We ran PBEsol on the Cu_Cd defect (site 4 of 4) in Cd4ZnS4Te in R3m (1 in 16) (remark: doubtful: it includes the strain energy of another functional's geometry) and found that its substitutional energy is 1.18 eV. We ran PBEsol on B substituting for Zn in wurtzite ZnS in P63mc (1 in 18) (remark: doubtful) and found that its total spin moment ms of the cell is 0.248 μB and its maximum site-projected spin moment is 0.027 μB. We ran r2SCAN on Sr2SnS3 in C2/c and found that its unit-cell parameter a is 7.338 Å, its length of lattice vector b is 12.69 Å, its c is 7.333 Å, its crystal density is 4.026 g cm⁻³, its mean nearest-neighbour (NN) spacing is 2.977 Å and its lattice angle β of the conventional cell is 109.5 °. When Y3RhGe3 in P-1 is calculated with HSE06, the density of states N(E) averaged over approximately EF ± 0.4 eV is 0.413 states/eV per atom. We ran PET-OMAD-S (machine-learned potential) on the V_La (q = 0) defect (15-fold site) in Mg3La4 in P2/m (28-atom cell, Mg-rich) and found that its defect formation enthalpy ΔHf is 0.94 eV. When the Ba4AgGe (001) surface in C2/c (12.3 Å film) is calculated with r2SCAN, the surface energy is 0.43 J/m2. We ran r2SCAN+SOC on Ti2TaRu6Al3 in P-3m1 and found that its density of states N(E) averaged over approximately EF ± 0.4 eV is 0.660 states/eV per atom. We ran HSE06 on the (100) surface of NbIr in Pmma (13.7 Å film) and found that its vacuum work function is 4.30 eV. When the Al_Sn (q = 0) defect (4-fold site) in BaAl2Sn2 in P4/nmm (30-atom cell, from the pure elements) is calculated with SevenNet-0 (machine-learned potential) (remark: doubtful: it relaxed to a cell whose proportions differ from the given one's by over 8%), the defect formation enthalpy ΔHf is 0.24 eV. When Te substituting for As in Ga6P4AsSb in Pm (1 in 4) is calculated with LDA (remark: doubtful: it includes the strain energy of another functional's geometry), the substitutional energy is 0.96 eV. We ran HSE06 on the (010) surface of MoBiO4 in Pnc2 (5.4 Å film) and found that its magnetic moment per atom is 0.17 μB per atom. When the WRhPt (100) surface in Imm2 (4.1 Å film) is calculated with r2SCAN, the vacuum work function is 4.63 eV. When a neutral In-on-Sn antisite in In2SnTe in I-42d (32-atom cell) is calculated with r2SCAN (remark: doubtful: the moment doesn't fit the electron count, so bands are partly filled on this k-mesh), the total spin moment ms of the cell is 0.753 μB and the maximum site-projected spin moment is 0.079 μB. We ran PBEsol on the V_Ge (q = 0) defect in FeNi2GeO6 in R3 (40-atom cell) (remark: doubtful) and found that its density of states N(E) averaged over approximately EF ± 0.4 eV is 0.569 states/eV per atom, its spin polarization ratio near the Fermi energy is -10.36 %, its total spin moment ms of the cell is 8.496 μB and its maximum site-projected spin moment is 3.674 μB. When the Zr_Hf defect in HfRuPdGa in I-4m2 (1 in 8) is calculated with r2SCAN, the substitutional energy is 0.08 eV. We ran PBEsol on Mg2Cd3Se2Te3 in Cm and found that its calculated largest energy gap near the Fermi level is 1.053 eV and its calculated E_gap (HOMO-LUMO) is 1.053 eV. When Mg2NiS4 in Cmmm is calculated with PBEsol, the E_form is -0.90 eV per atom. We ran HSE06 on Pt substituting for Ir in IrCoGe4 in P4/mmm (1 in 4) and found that its substitutional energy is -0.45 eV. When the InGa4P4Sb (100) surface in Imm2 (6.0 Å film) is calculated with HSE06, the surface energy is 0.70 J/m2. When a (100) slab of FePtNi (about 8 Å thick (on the ordered crystal's own axes), with Pd for the outermost Fe) is calculated with MS-PBEl, the vacuum work function is 4.95 eV. Experiment gives Cu2HgSiTe4 (I-42m) a = 6.095 Å (tetragonal). We ran r2SCAN on stannite Cu2HgSiTe4 in I-42m and found that its unit-cell parameter a is 6.146 Å and its c is 11.86 Å. When the Sc_Hf defect (site 2 of 2) in Hf2Ta3VC6 in P3m1 (1 in 8) is calculated with PBEsol, the density of states N(E) averaged over approximately EF ± 0.4 eV is 0.296 states/eV per atom. We ran PET-OMat-S+D3(BJ) (machine-learned potential) on a neutral P vacancy in KNa2Au3P2 in R-3m (32-atom cell, from the pure elements) and found that its defect formation enthalpy ΔHf is 1.69 eV. We ran r2SCAN+rVV10 on the Y5NiSe4 (100) surface in I4/m (8.9 Å film) (remark: doubtful: the average over energy may be far from the value at the Fermi level itself, and can even change the other way) and found that its density of states N(E) averaged over approximately EF ± 0.2 eV is 0.660 states/eV per atom.